First-principles data

We ran DFT (r2SCAN) on Mg4Pt3 (R-3m) and found that its absorptive part of the interband relative permittivity at 3 eV is 8.2 and its absorptive part of the interband relative permittivity at 5 eV is 4.4.